Calculated properties

1. η-Fe5Si3, indium substituting for iron (15-fold site), site fraction 1/20: r2SCAN+rVV10 (remark: doubtful) net spin moment of the cell 33.36 μB
2. tantalum niobium vanadium carbide (Ta3NbV2C6) (#156), neutral carbon-site vacancy (site 4 of 6), relative to the pure elements, supercell of 48 atoms: MS-PBEl (remark: doubtful: it includes the strain energy of another functional's geometry) formation energy 0.05 eV
3. Ni6CoPt intermetallic (#187): BEEF-vdW calculated band gap 0.00 eV
4. InS (Pnnm), Ti substituting for In, 25% Ti: r2SCAN net spin moment of the cell 1 μB, largest spin moment on one atom 0.803 μB
5. ε-W2C: HSE06 (remark: doubtful: it includes the strain energy of another functional's geometry) formation energy -0.01 eV/atom; vs measured: W2C (β): formation enthalpy = -0.0898 eV/atom (single crystal)
6. ScVAu4 intermetallic (#123), (101)-oriented surface, 12.8 Å thick layer: r2SCAN calculated band gap 0.00 eV
7. Sr2Au4AlSn3 intermetallic (#115), europium substituting for strontium, site fraction 1/6: r2SCAN density of states within about 0.4 eV of the Fermi level 0.509 states/eV per atom, spin polarisation near the Fermi level 29.26 %, net spin moment of the cell 6.933 μB, largest spin moment on one atom 6.497 μB
8. Fe2Pt2PdNi3 (C2/m): r2SCAN density of states within about 0.4 eV of the Fermi level 0.642 states/eV per atom, spin polarisation near the Fermi level -59.06 %, largest spin moment on one atom 3.417 μB
9. zirconium titanium silicide (Zr3Ti5Si4) (#6): r2SCAN mean distance from Zr to its 15 nearest neighbours 3.085 Å, mean distance from Ti to its 15 nearest neighbours 3.072 Å
10. CsCdCl2Br (#12): r2SCAN lattice constant a 15.27 Å, lattice constant b 10.55 Å, lattice constant c 12.23 Å
11. Y2ScGaC2O2 (#10): mBEEF (remark: doubtful: it includes the strain energy of another functional's geometry) energy of mixing from YScCO and YGaCO in the R-3m structure 38.74 meV/atom
12. Sr2SO5 (#5): r2SCAN volume 15.5 Å³/atom
13. MgRuNiAl intermetallic (#216), (110)-oriented surface, 16.8 Å thick layer: HSE12 (remark: doubtful: it includes the strain energy of another functional's geometry) surface energy 2.04 J/m2
14. Hf4RuZn3 intermetallic (#123): HSE06 density of states within about 0.2 eV of the Fermi level 0.205 states/eV per atom
15. Ni3Si (I4/mmm), (100) surface, 8.7 Å film: PBEsol surface energy 2.50 J/m2
16. Pb3SnSe3Te (#38), sodium substituting for lead (next to 4 Se and 2 Te), site fraction 1/12: r2SCAN+SOC (remark: doubtful: it includes the strain energy of another functional's geometry) substitution energy -0.96 eV